Simulation summary

bare tungsten(110), MoCl5 adsorbed on a full inhibitor layer of butanoic acid (bound by nPrCOOH → C4H7O* + O* + ½ H2; 4.0 per nm²), less one molecule per cell,, slab cell with a surface area of 1.48 nm²
functional: r2SCAN+rVV10
closest approach of the molecule's Mo to any surface W atom: 2.92 Å